Calculated properties

We ran rev-vdW-DF2 on HCl adsorbed on Ru(0001) with an Cl precoverage of 7.9 nm⁻² (1.02 nm² cell) (remark: this method missed its lab check on clean surfaces; an adsorbed state may be short-lived; it binds differently on the clean surface) and found that its weakening of adsorption relative to the clean surface (positive if weaker) is 0.20 eV.